Computed values

MoW (Ama2, #40) by DFT-PBEsol (remark: doubtful) → density of states within about 0.2 eV of the Fermi level 0.427 states/eV per atom
LaB<sub>2</sub> (I4/mmm, #139), with the lattice vectors of LaC<sub>2</sub> by SCAN → density of states within about 0.2 eV of the Fermi level 0.410 states/eV per atom, mean Fermi velocity 7.144 10⁵ m/s
ZrTaS<sub>4</sub> (P2/m, #10) by PBE+D3(BJ) → density of states within about 0.2 eV of the Fermi level 0.341 states/eV per atom
Zn<sub>6</sub>PAs<sub>3</sub> (R-3m, #166) by DFT-r2SCAN (remark: doubtful) → density of states within about 0.2 eV of the Fermi level 0.120 states/eV per atom